Crystal  Symmetry  Functional  Directionally averaged Drude plasma energy [eV]
Ba2BiCdO6  Fm-3m  r²SCAN, from the Fermi surface  2.76